Computed values

[mBJ] YGeTaO6 (P312), -3% biaxial strain in the (0001) plane: median energy of the optical transitions = 10.93 eV
[v2-sregTM] monoclinic BiCs4AsO5 (Cm): median energy of the optical transitions = 7.481 eV
[DFT (PBEsol)] rhombohedral BiCa2SbO6 (R-3): median energy of the optical transitions = 6.506 eV
[rev-vdW-DF2] Sr2SeI2 (P-3m1), on the lattice of Sr2TeI2: median energy of the optical transitions = 6.134 eV